{"compound": "bare Ge(100) in the p(2×2) buckled-dimer reconstruction", "system": "surface Ge atom (bonded to 3 Ge, and to O of the adsorbate; 0.6 Å below the adsorbate-free surface's top heavy atom; one of 2 alike) beside intact adsorbed O2, 0.78 nm⁻² coverage", "method": "PBEsol ΔSCF on r²SCAN+rVV10 geometries", "remark": "a 3p hole stands in for the 3d one; at best metastable, as a reacted form is lower", "Ge 3d5/2 BE (vs. E_vac of the adsorbate-free surface, one-point calibration to experiment) [eV]": 33.91, "binding energy offset of the germanium 3d5/2 photoemission peak from the substrate's own peak [eV]": 0.09}
{"compound": "dimerized (100) surface of Si0.5Ge0.5 with (2×1) periodicity and one chlorine atom adsorbed on each dimer atom", "system": "surface Ge atom (bonded to Cl and 2 Ge, and to F of the adsorbate; 2.1 Å below the adsorbate-free surface's top heavy atom) beside reacted XeF2 (split into Xe (with no bond to the surface), F (on Ge and Si) and F (on Si)), 0.82 nm⁻² coverage", "method": "PBEsol ΔSCF on r²SCAN+rVV10 geometries", "remark": "its lab check passed, but had no case like this; one random arrangement of the alloy; a 3p hole stands in for the 3d one; other products may be lower", "Ge 3d5/2 BE (vs. E_vac of the adsorbate-free surface, one-point calibration to experiment) [eV]": 36.51, "binding energy offset of the germanium 3d5/2 photoemission peak from the substrate's own peak [eV]": 1.55}
{"compound": "Ir(111) with one fcc-bound O atom per four top-layer Ir atoms (2×2 periodicity)", "system": "Ge atom (bonded to 4 Cl, and to O of the surface) of intact adsorbed GeCl4, 0.98 nm⁻² coverage", "method": "r²SCAN ΔSCF on r²SCAN+rVV10 geometries", "remark": "its lab check passed, but had no case like this; a 3p hole stands in for the 3d one; at best metastable, as a reacted form is lower", "Ge 3d5/2 core-level binding energy relative to EF (calibrated against one experimental peak) [eV]": 30.77}